DFT results

monoclinic CoPt4Cu7 (No. 10); MACE-MPA-0 (machine-learned potential); E_f -0.09 eV per atom
rhombohedral yttrium tribromide (No. 148), freestanding sheet, number of layers: 2; r2SCAN+D3(BJ); EA 3.34 eV